When the (100) surface plane of Ir3RhIn4 (I4/mmm) (film thickness 6.9 Å) is calculated with HSE06 (remark: doubtful: it includes the strain energy of another functional's geometry), the specific surface energy is 1.29 J m⁻².